First-principles data

* TiNbO4 (Cmmm, No. 65), under +1.12% shear between [010] and [001]: DFT (PBE) density of states within about 0.2 eV of the Fermi level 0.607 states/eV per atom, energy relative to the unstrained cell 0.423 meV/atom, shear stress 1.086 GPa